First-principles data

[DFT-r2SCAN] FeSbTe (P21/c), +2.25% uniaxial strain along [100], other dimensions held: directional harmonic mean hole mass ⟨1/m_h*⟩⁻¹ = 0.704 m0, strain energy = 6.813 meV/atom, applied uniaxial stress (σ > 0 for tension) = 4.676 GPa
[r2SCAN+rVV10] ZrMo2O8 (P-3m1), +2% uniaxial strain along [11-20] (remark: doubtful: the cells may differ in a second way, such as a distortion that only some of them made, so their differences needn't come from the stated change): directional harmonic mean hole mass ⟨1/m_h*⟩⁻¹ = 2.348 m0
[r2SCAN+D3(BJ)] fcc Ar (No. 225), at 2 GPa (remark: doubtful): directional harmonic mean hole mass ⟨1/m_h*⟩⁻¹ = 1.833 m0
[DFT-r2SCAN] InPO4 (P6222) (remark: doubtful): directional harmonic mean hole mass ⟨1/m_h*⟩⁻¹ = 3.805 m0
[DFT-r2SCAN] Cs₄Ag₂AsSb (No. 38): directional harmonic mean hole mass ⟨1/m_h*⟩⁻¹ = 1.350 m0
[DFT-r2SCAN] BaGa₂B₂Se₇ (No. 155) (remark: doubtful): directional harmonic mean hole mass ⟨1/m_h*⟩⁻¹ = 3.661 m0
[r2SCAN+rVV10+SOC] PSnF₇ (No. 2) (remark: doubtful): directional harmonic mean hole mass ⟨1/m_h*⟩⁻¹ = 3.875 m0
[vdW-DF3-opt2] C₁₆H₂₈N₂O₂Hg (No. 5): directional harmonic mean hole mass ⟨1/m_h*⟩⁻¹ = 4.928 m0
[DFT-PBEsol] Sc2SnTeSe4 (P1): directional harmonic mean hole mass ⟨1/m_h*⟩⁻¹ = 0.984 m0
[rev-vdW-DF2] ZnAl₄Sb₄S (No. 160): directional harmonic mean hole mass ⟨1/m_h*⟩⁻¹ = 0.185 m0
[optPBE-vdW] KCO2H (Cmcm), +2% biaxial strain in the (100) plane: directional harmonic mean hole mass ⟨1/m_h*⟩⁻¹ = 2.719 m0, strain energy = 0.732 meV/atom, average in-plane stress (σ_xx + σ_yy)/2 (tensile > 0) = 0.642 GPa
[DFT-r2SCAN] Ag₂ZnSiSe₂Te₂ (No. 5), uniaxially strained by -2% along [100] (remark: doubtful): directional harmonic mean hole mass ⟨1/m_h*⟩⁻¹ = 0.288 m0
[DFT-HSE06] Li₃NbS₂Se₂ (No. 35), under biaxial strain of -1.6% in the (100) plane (remark: doubtful): directional harmonic mean hole mass ⟨1/m_h*⟩⁻¹ = 1.736 m0
[DFT-r2SCAN] CdPb₄S₅ (No. 139), lattice fixed to that of CdPb₄Se₅: directional harmonic mean hole mass ⟨1/m_h*⟩⁻¹ = 0.310 m0
[DFT-HSE06] r-BN (No. 160), at 6 GPa (remark: doubtful): directional harmonic mean hole mass ⟨1/m_h*⟩⁻¹ = 0.842 m0
[rev-vdW-DF2] CS₂ (No. 136) (remark: doubtful): directional harmonic mean hole mass ⟨1/m_h*⟩⁻¹ = 1.186 m0